Calculated properties

Formula	Symmetry	Case	Method	γ_surf [J/m2]
HfZn2Al	P4/mmm	(100) surface	r2SCAN meta-GGA	1.96
tetragonal Be1 Te2 Zn1	P-4m2	(100) face	r2SCAN+rVV10	0.50
tetragonal B4 La1 W4	P42/n	(310) face	r2SCAN meta-GGA	2.20
trigonal C1 Se1 Ta2	P-3m1	(0001) face	r2SCAN meta-GGA	0.04